Calculated properties

* amorphous Si3N4 with 4.3 NH2 and 4.3 NH per nm², reaction N-H* + Ru(EtCp)2 → N-Ru(EtCp)* + EtCpH (Ru(EtCp)2 = bis(ethylcyclopentadienyl)ruthenium) at a full inhibitor layer of HCOOH (bound by HCOOH + NH2* → CHO2* + NH3; 4.3 per nm²), less one molecule per cell,, 1.16 nm² cell, gas at 10 Pa: transition-state theory on ωB97M-V//r2SCAN+rVV10 (remark: not checked against measurements; an unconfirmed saddle; crowded by its periodic images; its edge-sharing tetrahedra may be unusually reactive; one patch of a glass that a learned potential made; the separated products may be too high; the slab has a lower form; with estimated vibrations) log₁₀ of the net reaction rate per surface site (s⁻¹) at 150 °C, side reactions ignored -26.8, log₁₀ of the net reaction rate per surface site (s⁻¹) at 250 °C, side reactions ignored -21.9, log₁₀ of the net reaction rate per surface site (s⁻¹) at 350 °C, side reactions ignored -18.6
* low-density a-InGaZnO4 model with ρ = 4.75 g·cm⁻³, O atom (of a hydroxyl; neighbours Ga at 1.87 Å (which has 4 O), Ga at 1.90 Å (4 O); H at 1.000 Å; 1.0 Å from the defect) at interstitial H (charge +1; as a hydroxyl; nearest metals Ga at 2.5 Å, Ga at 2.5 Å, Zn at 2.6 Å, In at 2.9 Å and In at 3.2 Å): r²SCAN (remark: such values missed their lab check; a learned potential made the glass; the structure isn't a minimum in HSE06) ¹⁷O quadrupole coupling constant (C_Q) 7.35 MHz, EFG asymmetry parameter η 0.45